Simulation summary

Within DFT-HSE06, tetragonal LiInSnTe$_{4}$ (space group I$\bar{4}$) is found to have a calculated smallest valence-to-conduction band separation at the same k-point of 1.06 eV.
Within DFT-r2SCAN, hexagonal NaRh$_{3}$B$_{2}$ (space group P6/mmm) is found to have a volume of 12.7 Å³ per atom.